Computed values

## the reaction CH3* + O* → CH2* + OH* on Ir(100)
rev-vdW-DF2 results
C-H distance in the transition state (breaking bond): 1.32 Å
H-O distance in the transition state (forming bond): 1.36 Å
magnitude of the transition state's imaginary frequency (rigid slab): 1456 cm-1
net Bader charge on the adsorbate in the transition state: -0.78 e
zero-point correction to the forward barrier: -0.12 eV

## the reaction CH3N(CH2)CHCH* → CH3N(CH)CHCH* + H* on Co/Si-terminated CoSi2(110)
rev-vdW-DF2 results
C-H distance in the transition state (breaking bond): 1.63 Å
magnitude of the transition state's imaginary frequency (rigid slab): 738 cm-1
net Bader charge on the adsorbate in the transition state: -1.27 e
zero-point correction to the forward barrier: -0.12 eV

## dissociation of adsorbed cyclo[CCHCHCHCHCH] into adsorbed cyclo[CCCHCHCHCH] and adsorbed H on the Si/Ti-terminated C54-TiSi2(131) slab (axis convention a < b < c)
rev-vdW-DF2 results
C-H distance in the transition state (breaking bond): 1.62 Å
magnitude of the transition state's imaginary frequency (rigid slab): 958 cm-1
net Bader charge on the adsorbate in the transition state: -1.66 e
zero-point correction to the forward barrier: -0.18 eV

## the reaction CH3CH2CH3* → CH3CHCH3* + H* on Ni/Si-terminated NiSi(010) (axes b < a < c)
rev-vdW-DF2 results
C-H distance in the transition state (breaking bond): 1.46 Å
magnitude of the transition state's imaginary frequency (rigid slab): 1344 cm-1
net Bader charge on the adsorbate in the transition state: -0.30 e
zero-point correction to the forward barrier: -0.18 eV

## reaction Rh(C2H4)2(acac)* → Rh(CH3C(O)CHC(CH2)O)(C2H4)2* + H* on Rh(211) precovered with 7.9 NH per nm², 1.78 nm² cell, acac: acetylacetonate
rev-vdW-DF2 results
C-H distance in the transition state (breaking bond): 1.52 Å
magnitude of the transition state's imaginary frequency (rigid slab): 930 cm-1
net Bader charge on the adsorbate in the transition state: -0.24 e
zero-point correction to the forward barrier: -0.14 eV

## surface reaction CH3CH2I(ad) → CH3CHI(ad) + H(ad) on ethylbenzene-modified Ru(0001) (1.3 molecules nm⁻²), 1.59 nm² cell, PhEt: ethylbenzene
rev-vdW-DF2 results
remark: further bonds break past the saddle
C-H distance in the transition state (breaking bond): 1.43 Å
magnitude of the transition state's imaginary frequency (rigid slab): 885 cm-1
net Bader charge on the adsorbate in the transition state: -0.14 e
zero-point correction to the forward barrier: -0.17 eV

## elementary step cyclo[C(CHC)CHCHCHCH]_ads → cyclo[C(CHC)CCHCHCH]_ads + H_ads at the Al-terminated Ni2Al3(10-11) surface
rev-vdW-DF2 results
C-H distance in the transition state (breaking bond): 1.64 Å
magnitude of the transition state's imaginary frequency (rigid slab): 1279 cm-1
net Bader charge on the adsorbate in the transition state: -3.68 e
zero-point correction to the forward barrier: -0.18 eV

## dissociation of adsorbed Ta(CH3)3Cl2 into Ta(CH2)(CH3)2Cl2* and H* on Al-terminated Al3Ta(110) bearing 3.6 CH3CH(CH2)CH3 per nm², in-plane cell area 1.4 nm²
rev-vdW-DF2 results
remark: the layer rearranges into a higher form than its reference, and a lower one may exist
C-H distance in the transition state (breaking bond): 1.51 Å
magnitude of the transition state's imaginary frequency (rigid slab): 1219 cm-1
net Bader charge on the adsorbate in the transition state: -0.92 e
zero-point correction to the forward barrier: -0.17 eV

## reaction MoH2Cp2* → MoH2(cyclo[CCHCHCHCH])(Cp)* + H* on Si-terminated tetragonal MoSi2(112) precovered with 6.1 Cl per nm², in-plane cell area 1.65 nm²
rev-vdW-DF2 results
remark: the surface itself rearranges; the layer rearranges into a higher form than its reference, and a lower one may exist; the search may have missed a lower arrangement of the layer; may include a further rebuilding of the surface
C-H distance in the transition state (breaking bond): 1.64 Å
magnitude of the transition state's imaginary frequency (rigid slab): 675 cm-1
net Bader charge on the adsorbate in the transition state: -0.62 e
zero-point correction to the forward barrier: -0.23 eV